Simulation summary

TiPtSi (Pnma), (001) surface, 3.7 Å film
functional: DFT (PBE)
work function: 3.87 eV

TiSiC$_2$ (P6$_3$mc, #186), neutral Si-on-C antisite defect (next to 3 Si and 1 Ti), 32-atom simulation cell
functional: DFT (PBEsol)
calculated gap between filled and empty levels: 0.026 eV

AlB$_5$O (C2/m, #12)
functional: r2SCAN meta-GGA
hole mass (harmonic mean over directions): 0.356 m_e
energy of mixing from B6O and Al6O in the R-3m structure: 150.3 meV/atom

WNbTe₂S₂, ultrathin sheet
functional: WC
calculated band gap: 0.00 eV

WSSe (Imm2, #44), nanosheet, 2-layer
functional: rev-vdW-DF2
hole mass (harmonic mean over directions): 1.092 m_e

Janus SnSSe (P3m1), sheet, 4 layers
functional: PBE+D3(BJ)
mean distance to the nearest neighbour: 2.642 Å
height between the outermost atoms: 20.88 Å
mean spacing of the layers: 5.932 Å

ZrN (P63/mmc), (10-10) surface, 11.0 Å film
functional: DFT (PBE)
remark: doubtful: it includes the strain energy of another functional's geometry
surface energy: 2.21 J/m2

Co$_2$CuAg (Pmm2, #25)
functional: EAM (force field)
energy of mixing from CoAg and CoCu in the P-6m2 structure: 29.15 meV/atom

CoNiCu (Imm2, #44), (110) face, 10.1 Å thick layer
functional: r2SCAN meta-GGA
work function: 4.89 eV

ordered Cd$_{0.5}$Mg$_{0.25}$Zn$_{0.25}$Te (I-4, #82)
functional: PET-MAD-S 1.6+D3(BJ) (machine-learned potential)
shear modulus (Hill average): 15.41 GPa
Young's modulus (Hill average): 41.15 GPa
highest zone-centre vibration of the computed cell: 266.1 cm⁻¹
energy of mixing from CdZnTe2 and CdMgTe2 in the I-42d structure: 1.700 meV/atom
Poisson's ratio (Hill average): 0.335
longitudinal speed of sound in a polycrystal: 3.428 km/s

W4Mo (Fmmm), (010) surface, 4.5 Å film
functional: DFT (PBE)
work function: 4.56 eV

cubic silver oxide, (111) face, 10.9 Å thick layer
functional: PBE+D3(BJ)
electron affinity: 4.66 eV

lithium hydride (Fm-3m, #225), (001) face, 4.0 Å thick layer
functional: PBEsol+D3(BJ)
ionization energy: 3.77 eV

AgCuAl$_2$ (P2/m, #10), neutral vacancy on the Cu sublattice, 32-atom simulation cell
functional: r2SCAN meta-GGA
density of states within about 0.4 eV of the Fermi level: 0.321 states/eV per atom

GaAlO$_3$ (Cm, #8), P dopant on an O site (next to 1 Al and 2 Ga), 8.33% P substitution
functional: DFT (PBEsol)
lattice constant a: 12.66 Å
lattice constant b: 3.086 Å
lattice constant c: 5.703 Å
mean distance from the doped site to its 3 nearest neighbours: 2.180 Å
change in volume per atom: 8.447 %

Cd3SeS2 (Imm2)
functional: r2SCAN meta-GGA
formation energy: -0.80 eV/atom

ordered In$_{0.75}$Ga$_{0.25}$Te$_{0.25}$Se$_{0.75}$ (P3m1, #156), neutral vacancy on the Se sublattice (site 3 of 3), 32-atom simulation cell
functional: DFT-LDA
remark: doubtful
calculated widest gap near the Fermi level: 0.231 eV

RuCuAl$_4$ (I422, #97), neutral vacancy on the Ru sublattice, 24-atom supercell, elemental reference states
functional: MACE-MPA-0 (machine-learned potential)
formation energy: 2.71 eV

chalcopyrite cadmium silicon arsenide
functional: r2SCAN meta-GGA
bulk modulus: 68 GPa

Ni4As3Bi (Imm2)
functional: DFT (PBEsol)
density of states within about 0.2 eV of the Fermi level: 0.426 states/eV per atom

Y$_2$TeO$_6$ (R-3, #148), (10-11) face, 14.7 Å thick layer
functional: DFT (PBE)
remark: doubtful: it includes the strain energy of another functional's geometry
surface energy: 0.72 J/m2

MoSTe (Cm, #8), neutral vacancy on the S sublattice (site 2 of 3), 27-atom simulation cell
functional: r²SCAN+rVV10
calculated widest gap near the Fermi level: 0.470 eV
calculated gap between filled and empty levels: 0.470 eV

Mo$_2$GaC MAX phase, neutral vacancy on the Ga sublattice, 32-atom simulation cell
functional: DFT (PBEsol)
density of states within about 0.4 eV of the Fermi level: 0.568 states/eV per atom

Ta2NbGe6 (C222), Si substituting for Ge (next to 5 Ge, 3 Nb and 2 Ta), 16.7% Si
functional: DFT (PBEsol)
lattice constant a: 4.911 Å
lattice constant b: 8.499 Å
lattice constant c: 6.724 Å
mean distance from the doped site to its 10 nearest neighbours: 2.750 Å
change in volume per atom: -1.555 %